First-principles data

Compound, Space group, System, Theory, Remark, ΔHf [eV per atom], observed
Y3LaO6, "R-3, no. 148", R3 order with 12% unlike pairs, GGA-PBEsol, -, -3.57, -
SrCo2CO, Fmmm, -, RPBE, doubtful: it includes the strain energy of another functional's geometry, -0.40, -
MgSn5O6, "P4mm, no. 99", -, PBE+D3(BJ), -, -1.51, -
NiPtRuSi6, "P3m1, no. 156", -, GGA-PBE, -, -0.37, -
Zr2PbCaO6, "P4mm, no. 99", -, GGA-PBE, doubtful: it includes the strain energy of another functional's geometry, -2.85, -
ordered Mg0.75Hg0.25O, "Cm, no. 8", -, DFT-LDA, -, -2.45, -
In8NiAu, "C222, no. 21", -, rSCAN, doubtful: it includes the strain energy of another functional's geometry, -0.10, -
TiNbSi2, "Cmmm, no. 65", -, r²SCAN, doubtful: it includes the strain energy of another functional's geometry, -0.43, -
AuMg5, "R32, no. 155", -, r²SCAN, -, -0.21, -
ordered SnS0.25Se0.375Te0.375, "Pmm2, no. 25", -, SevenNet-0 (machine-learned potential), -, -0.36, -
bismuth vanadium tetraoxide, "Cmmm, no. 65", -, GGA-PBEsol, -, -1.73, -
ordered MgHf0.5Zr0.5O3, "I4/m, no. 87", -, revTPSS, doubtful: it includes the strain energy of another functional's geometry, -2.83, -
Os2ThGe2, "I4/mmm, no. 139", -, r²SCAN, -, -0.50, -
Fe3PtSiS2, "R-3m, no. 166", -, PET-OMat-S (machine-learned potential), doubtful: it relaxed to a cell whose proportions differ from the given one's by over 8%, -0.08, -
ditantalum pentoxide, "Cmmm, no. 65", -, SevenNet-l3i5+D3(BJ) (machine-learned potential), -, -2.82, Ta2O5 (phase not stated): formation enthalpy = -2090 kJ/mol (298 K)
2H-carborundum, "P63mc, no. 186", started as wurtzite, r²SCAN+D4, -, -0.37, SiC (phase not stated): formation enthalpy = -15 kcal/mol (298 K)
defect chalcopyrite mercury gallium telluride, "I-4, no. 82", -, r²SCAN, -, -0.37, -
YAl3N4, Cm, -, PET-MAD-S 1.6 (machine-learned potential), -, -1.48, -
Sn3Pb2BaO9, "P4/mmm, no. 123", -, GGA-PBEsol, -, -1.75, -
InWAs3, R-3c, -, GGA-PBE, doubtful: it includes the strain energy of another functional's geometry, 0.23, -
Sn2MgO3, "P3m1, no. 156", -, GGA-PBE, -, -1.42, -
IrTiSr2O6, "P4/mcc, no. 124", -, r²SCAN, doubtful: it includes the strain energy of another functional's geometry, -2.66, -
WHfO4, "Pc, no. 7", -, GGA-PBEsol, doubtful: it includes the strain energy of another functional's geometry, -2.61, -
Sr2Zr2TeSe5, Amm2, -, GGA-PBE, -, -1.40, -
W2MoReTe8, Pmm2, -, LAK, doubtful: it includes the strain energy of another functional's geometry, 0.02, -
SnSeTe, P3m1, -, SCAN, doubtful: it includes the strain energy of another functional's geometry, -0.11, -
TlIr2Li, "P63/mmc, no. 194", -, GGA-PBEsol, -, 0.31, -
Co3IrGeSi3, "R3, no. 146", -, SevenNet-0 (machine-learned potential), -, -0.51, -
ReW3S6Se2, "P3m1, no. 156", -, MACE-MPA-0 (machine-learned potential), doubtful: it includes the strain energy of another functional's geometry, -0.59, -
OsV2P2, "Pnnm, no. 58", -, GGA-PBE, -, -0.40, -
WOS, "Cmmm, no. 65", -, GGA-PBEsol, -, -1.09, -
NiMoGeSi, "P21/m, no. 11", -, GGA-PBE, -, -0.24, -